Computed values

Within HSEsol, monoclinic InAl4BP6 [Cm] is found to have a calculated band-gap energy of 1.48 eV.
A sheet of ZrSn4S10 [C2/m] (1 layer) was studied in DFT (LDA), where its calculated band-gap energy equals 0.72 eV.